Crystal & Case & Functional & Remark & Result \\
\hline
bare W(110) & reaction HfCp(NMe2)3 → Hf(C5H5)(NMe2)2* + NMe2* (HfCp(NMe2)3 = (cyclopentadienyl)tris(dimethylamido)hafnium), 1.13 nm² cell & optB88-vdW//r2SCAN+rVV10 & r2SCAN+rVV10 missed its lab check on barriers; crowded by its periodic images; the adsorbed molecule has a nearly broken bond & activation barrier from the adsorbed state 0.95 eV \\
non-crystalline HfO2 with 6.7 surface OH groups per square nanometer & reaction C3H9OSi* + H2O → C3H10OSi + OH* at a full inhibitor layer of chlorotrimethylsilane (bound by SiMe3Cl + H* → SiC3H9* + HCl; 2.5 per nm²), surface cell area 1.19 nm² & optB88-vdW//r2SCAN+rVV10 & r2SCAN+rVV10 missed its lab check on layers' densities and losses; one patch of a glass that a learned potential made & activation barrier from the adsorbed state 1.07 eV; transition-state level, with the zero of energy at the separated reactants 0.12 eV; reaction energy from the separated reactants to the adsorbed products -0.14 eV; reaction energy from the separated reactants to the separated products 0.59 eV; energy of desorption of the volatile product 0.74 eV \\
clean (100)-oriented TiN surface & reaction Ru(tmm)(CO)3 → RuC7H6O3* (in which its C bonds to the surface's N; Ru(tmm)(CO)3 = tricarbonyl(trimethylenemethane)ruthenium), surface cell area 1.16 nm² & rev-vdW-DF2//r2SCAN+rVV10 & r2SCAN+rVV10 missed its lab check on barriers & activation barrier from the adsorbed state 0.56 eV; transition-state level, with the zero of energy at the separated reactants -0.48 eV \\
non-crystalline InGaZnO4 with 6.9 surface OH per nm² & reaction O-H* + O-SiCl3* → (O)2SiCl2* + HCl (later ligand exchange; following O-H* + SiCl4 → O-SiCl3* + HCl; the grafted Si is bonded to one O of the surface), 1.16 nm² supercell & RPBE//r2SCAN+rVV10 & r2SCAN+rVV10 missed its lab check on barriers; may be largely strain; one patch of a glass that a learned potential made & forward activation energy 0.91 eV; barrier for the back reaction of the adsorbed products 0.95 eV \\
bare Si0.5Ge0.5(100), with buckled dimers (p(2×2)) & etch step (*Ge)2(*SiBr)GeBr → (*Ge)2GeBr2 + *Si (Br moving from its neighbour; once the site has reacted with 1 Br2), 1.22 nm² supercell & RPBE//r2SCAN+rVV10 & r2SCAN+rVV10 missed its lab check on barriers; a higher saddle may lie on the way; one random arrangement of the alloy; other bonds change too; the saddle covers only a later part of the step & barrier height 0.51 eV \\
non-crystalline SiO2 with 4.1 surface OH groups per square nanometer & reaction O-H* + Ru(cymene)(chd) → O-Ru(cymene)(chd·H)* (Ru(cymene)(chd) = (1,3-cyclohexadiene)(p-cymene)ruthenium), surface cell area 1.45 nm² & HSE06-D3(BJ)//r2SCAN+rVV10 & r2SCAN+rVV10 missed its lab check on barriers; a lower path may exist; one patch of a glass that a learned potential made; the saddle may be that of another motion; the slab has a lower form & activation barrier from the adsorbed state 0.71 eV; transition-state level, with the zero of energy at the separated reactants -0.66 eV \\
clean Ru(0001) & reaction Hf(OtBu)4 → Hf(OtBu)3* + OtBu* (Hf(OtBu)4 = tetrakis(tert-butoxo)hafnium), surface cell area 1.57 nm² & optB88-vdW//r2SCAN+rVV10 & r2SCAN+rVV10 missed its lab check on barriers; a lower path may exist; crowded by its periodic images; the saddle may be that of another motion & activation barrier from the adsorbed state 0.45 eV; transition-state level, with the zero of energy at the separated reactants -1.93 eV \\
amorphous Ta2O5 & reaction Ta-O + NH3 → Ta-NH2 + H-O of one molecule with one Ta-O bond, at one 2.07 Å bond picked as typical, with the attacked Ta bonded to 6 O, and the leaving O to 3 Ta at angles of 106° and 106° to the bond & r2SCAN on r2SCAN+rVV10 geometries & barely checked against measurements; a learned potential made the glass; other bonds change too; probably about 0.2 eV too low, to judge by coupled cluster on molecules; the search is unsure in glasses with a metal; includes the molecule's move from another atom, where it may react more easily; the attacked bond doesn't fully break; a higher saddle may lie on the way & activation barrier ΔE‡ referenced to the molecule's most stable precursor state at the bond 1.31 eV \\
Nb(110) at a terrace loading of 3.3 Cl/nm² & etch step *NbCl + *Cl → NbCl2(g) (the Nb is an adatom, and takes Cl from the terrace), 1.23 nm² supercell & r2SCAN+rVV10 & not checked against measurements; the saddle may be that of another motion & barrier height 0.48 eV; E_TS − E_products(ads) 0.20 eV \\
adsorbate-free Ge(001)-(2×1) & reaction SiH4(g) → SiH3* + H* (dissociative adsorption; SiH3 goes to the P atom and H to the Ge atom) at the two atoms of one dimer (bare Ge and bare P), 2.56 nm² supercell & r2SCAN+rVV10 & this method missed its lab check on barriers & activation energy from the adsorbed state 0.52 eV; ΔE‡ measured from the infinitely separated reactants 0.11 eV; reverse barrier 1.43 eV; overall activation energy, largest rise from any state to a later one 0.52 eV \\
CoSi2(111) (Si/Co/Si top trilayer, no adsorbates) & etch step HCl(g) → Cl (on 1 Si) + H (on 1 Co and 1 Si) (HCl breaking its H-Cl bond), 1.10 nm² supercell & r2SCAN+rVV10 & not checked against measurements & activation energy from the adsorbed state 0.19 eV; relative energy of the transition state, with the separated reactants as zero -0.02 eV; reverse barrier 1.66 eV \\
clean Cu(111) & reaction EtSH → SEt* + H* (dissociative adsorption), 0.88 nm² supercell & r2SCAN+rVV10 & this method missed its lab check on barriers & activation energy from the adsorbed state 0.37 eV; ΔE‡ measured from the infinitely separated reactants -0.55 eV; reverse barrier 1.02 eV; overall activation energy, largest rise from any state to a later one 0.37 eV \\
bare GaN(10-10) surface & reaction Al (adatom) + Ga (top layer) → Al (top layer) + Ga (adatom) (an adatom's exchange into the top layer), 1.32 nm² supercell & r2SCAN+rVV10 & not checked against measurements & forward activation energy 1.08 eV; reverse barrier 2.76 eV \\
β-Si3N4(0001) surface with 6.0 NH2 groups and 6.0 NH groups per nm² & etch step (*N)2(*NH)Si(OCH3) + HF(g) + H2O(g) → (*N)2(*NH)SiF + CH3OH(g) + H2O(g) (HF replacing OCH3, with H2O as the proton's relay), cell area 1.50 nm² & RPBE//r2SCAN+rVV10 & r2SCAN+rVV10 missed its lab check on barriers; a lower path may exist & activation energy from the adsorbed state 1.96 eV; transition-state energy minus the sum of the isolated reactant energies 1.27 eV; transition-state energy relative to the adsorbed products 2.30 eV \\
clean wurtzite ZnO(10-10) surface & etch step CHF3(g) → CHF2 (on 1 O) + F (on 2 Zn) (CHF3 breaking its C-F bond), cell area 1.34 nm² & r2SCAN+rVV10 & not checked against measurements; a lower path may exist & activation energy from the adsorbed state 2.11 eV; transition-state energy minus the sum of the isolated reactant energies 1.49 eV; reverse barrier 2.65 eV; overall activation energy (maximum energy increase from any state to any subsequent state) 2.11 eV \\
clean GaSb(110) & reaction As (adatom) + Sb (top layer) → As (top layer) + Sb (adatom) (an adatom's exchange into the top layer), 1.58 nm² cell & rev-vdW-DF2//r2SCAN+rVV10 & not checked against measurements; a lower path may exist & forward activation energy 0.55 eV; reverse barrier 0.81 eV; overall activation energy, largest rise from any state to a later one 0.61 eV \\